Calculated properties

## O vacancy close to the SiO₂/Si₀.₂₅Ge₀.₇₅(001) interface, with unstrained Si₀.₂₅Ge₀.₇₅, 0.1 Å into the Si0.25Ge0.75 from interface 1, total charge 0, reaction: Si-Si + HF → Si-F + H-Si
r2SCAN results
remark: one path at one site in one model; an end point may not be fully relaxed; the path dips below its start; the path dips below its end; not checked against measurements
energy of the final state relative to the initial state: -0.01 eV

## an O vacancy near the interface of SiO2 on Si0.75Ge0.25(001) strained to Si, 5.7 Å into the amorphous SiO2 from interface 1, total charge 0, reaction: Si-Si + HCl → Si-Cl + H-Si
r²SCAN+rVV10 results
remark: one path at one site in one model; an end point may not be fully relaxed; may include a change elsewhere in the stack; the reactants have a lower arrangement; not checked against measurements
energy of the final state relative to the initial state: -1.31 eV

## a Si dangling bond (backed by three C) near the interface of SiO2 on 4H-SiC(1-100), 0.2 Å into the 4H-SiC from interface 1, total charge 0, reaction: Si• + HF → Si-F + H
HSE06 results
remark: one path at one site in one model; the released atom ends up bonded, not free; the products have a lower arrangement; not checked against measurements
energy of the final state relative to the initial state: 0.07 eV

## a Si dangling bond (backed by three Si) near the interface of Al2O3 on Si(001), 0.5 Å into the Si from interface 2, the lower (001) face of Si against Al2O3, total charge 0, reaction: among the atoms of Si-Cl + H2O, a step that breaks Si-Cl, Al-O and O-H and forms Si-O, Al-Cl and O-H
r2SCAN results
remark: one path at one site in one model; the products have a lower arrangement; not checked against measurements
energy of the final state relative to the initial state: -0.54 eV

## a Si dangling bond (backed by three Si) near the interface of HfO2 on Si(001), 0.7 Å into the Si from interface 2, the lower (001) face of Si against HfO2, total charge 0, reaction: Si• + HF → Si-F + H
r²SCAN+rVV10 results
remark: one path at one site in one model; the released atom ends up bonded, not free; the reactants have a lower arrangement; a carrier stays in the bands, so the reacting atoms have another charge; not checked against measurements
energy of the final state relative to the initial state: -0.77 eV

## a Ga dangling bond (backed by three N) near the interface of SiO2 on GaN(1-100), 0.7 Å into the GaN from interface 2, total charge 0, reaction: Ga• + HF → Ga-F + H
HISS results
remark: one path at one site in one model; an end point may not be fully relaxed; not checked against measurements
energy of the final state relative to the initial state: 0.72 eV

## a regular O atom near the interface of amorphous SiO2 on rutile SnO2(101), 1.9 Å into the amorphous SiO2 from interface 1, total charge +1, reaction: O-H → H on another O, sought towards the channel's middle
r2SCAN results
remark: one path at one site in one model; not checked against measurements
energy of the final state relative to the initial state: 0.76 eV